Calculated properties

Within r2SCAN meta-GGA, the point defect Mn(Ge) in stannite copper zinc germanium selenide (space group I4̄2m) (site fraction 1/4) (remark: doubtful: the moment doesn't fit the electron count, so bands are partly filled on this k-mesh) is found to have a computed occupied-unoccupied gap of 0.000 eV.
Within DFT-LDA, the point defect Bi(Se) (site 3 of 4) in MgCd₅Se₄Te₂ (space group P3m1) (site fraction 1/12) is found to have a computed occupied-unoccupied gap of 0.000 eV.
Within vdW-DF2, the point defect Hf(Co) in FeSi-type cobalt monosilicide (site fraction 1/16) is found to have a computed occupied-unoccupied gap of 0.000 eV.
Within rVV10, Cl substituting for Te (6-fold site) in Bi3Te2S (space group P-3m1) (1 in 12) is found to have a computed occupied-unoccupied gap of 0.000 eV.
Within r2SCAN meta-GGA, the point defect Al(Ga)⁰ (site 3 of 4) in In₃Ga₄AlSb₈ (space group Cm) (supercell of 48 atoms) is found to have a computed occupied-unoccupied gap of 0.086 eV.
Cu₃VS₄ (space group I4̄2m) was studied in r2SCAN meta-GGA, where its computed occupied-unoccupied gap equals 0.111 eV.
Within DFT (PBEsol), the point defect Sb(S)⁰ (2-fold site) in AuSbS₂ (space group P1̄) (supercell of 32 atoms) is found to have a computed occupied-unoccupied gap of 0.000 eV.
The point defect Ga(As)⁰ in NaGaAs (space group C2/m) (supercell of 36 atoms) was studied in HSE06 hybrid DFT, where its computed occupied-unoccupied gap equals 0.000 eV.